Q: What does r2SCAN+rVV10 give for Ba4Te3 (barium telluride) (R-3m)?
A: The calculated single-layer band gap is 0.00 eV.